DFT results

Crystal, Space group, Theory, Result
Cu2(CH4N2S)(CN)2, "P21, #4", DFT (r2SCAN), sulfur electric field gradient (Vzz) 20.5 ×10²¹ V/m²; EFG asymmetry parameter η at the S site 0.23; magnitude of CQ(S) 34.4 MHz; highest nuclear quadrupole resonance frequency of sulfur 17.4 MHz
CrAl, "P4/nmm, #129", DFT (r2SCAN), chromium electric field gradient (Vzz) -0.72 ×10²¹ V/m²; EFG asymmetry parameter η at the Cr site 0.00; magnitude of CQ(Cr) 2.61 MHz; highest nuclear quadrupole resonance frequency of chromium 1.30 MHz; aluminum electric field gradient (Vzz) -0.56 ×10²¹ V/m²; EFG asymmetry parameter η at the Al site 0.00
CuScGeTe3, "Cmcm, #63", r2SCAN+rVV10, copper electric field gradient (Vzz) 1.47 ×10²¹ V/m²; EFG asymmetry parameter η at the Cu site 0.07; magnitude of CQ(Cu) 7.84 MHz; highest nuclear quadrupole resonance frequency of copper 3.92 MHz; scandium electric field gradient (Vzz) -1.29 ×10²¹ V/m²; EFG asymmetry parameter η at the Sc site 0.81
FeRh5Zn4, "P4/mmm, #123", DFT (r2SCAN), iron electric field gradient (Vzz) 0.85 ×10²¹ V/m²; EFG asymmetry parameter η at the Fe site 0.00
Cs2HgIBr3, P21/m, r2SCAN+rVV10, iodine electric field gradient (Vzz) 55.8 ×10²¹ V/m²; EFG asymmetry parameter η at the I site 0.11; magnitude of CQ(I) 928 MHz; highest nuclear quadrupole resonance frequency of iodine 278 MHz
HoVO4, I41/a, DFT (r2SCAN), vanadium electric field gradient (Vzz) 5.20 ×10²¹ V/m²; EFG asymmetry parameter η at the V site 0.00; magnitude of CQ(V) 6.54 MHz; highest nuclear quadrupole resonance frequency of vanadium 1.40 MHz; oxygen electric field gradient (Vzz) 3.12 ×10²¹ V/m²; EFG asymmetry parameter η at the O site 0.56
Y2MnIr2, "Immm, #71", DFT (r2SCAN), yttrium electric field gradient (Vzz) -6.68 ×10²¹ V/m²; EFG asymmetry parameter η at the Y site 0.45; manganese electric field gradient (Vzz) 9.41 ×10²¹ V/m²; EFG asymmetry parameter η at the Mn site 0.51; magnitude of CQ(Mn) 75.1 MHz; highest nuclear quadrupole resonance frequency of manganese 21.5 MHz
MgAg3Zn3, "P63/m, #176", DFT (r2SCAN), zinc electric field gradient (Vzz) -1.00 ×10²¹ V/m²; EFG asymmetry parameter η at the Zn site 0.41; magnitude of CQ(Zn) 2.95 MHz; highest nuclear quadrupole resonance frequency of zinc 0.859 MHz